Ga for Si in plane 3 (site 1, with 3 Ge and 1 Si as neighbours) at a contact of amorphous Ti0.33(Si,Ge)0.67 on Si0.5Ge0.5, sample 4 by r²SCAN (our DFT code, unrelaxed) => segregation energy from the bulk -0.396 eV, shift of the electron barrier 0.492 eV
In replacing Si in atomic plane 1 of the interface between amorphous Ti0.50Si0.50 and Si (site 1, coordinated to 1 Ti and 4 Si, wide sample 9) by r²SCAN (VASP, unrelaxed, spin orbit: False) => segregation energy from the bulk -0.6 eV, shift of the electron barrier 0.098 eV
Ga-doped a-Ti0.33Si0.67/Si contact (sample 2, dopant on Si site 4 in plane 3, with 4 Si neighbors) by HSE06 with spin–orbit coupling => segregation energy from the bulk -0.856 eV, shift of the electron barrier 0.533 eV
As for Si in plane 2 (site 1, with 1 Ti and 4 Si as neighbours) at a contact of amorphous Ti0.50Si0.50 on Si, sample 11 by r²SCAN (VASP, unrelaxed) => segregation energy from the bulk -0.375 eV, shift of the electron barrier -0.117 eV
Se replacing Si at site 5, coordinated by 7 Ti and 1 Ge, in the amorphous layer of an a-Ti0.50(Si,Ge)0.50/Si0.5Ge0.5 contact (sample 21) by PET-MAD (a learned potential, unrelaxed) => segregation energy from the bulk -2.49 eV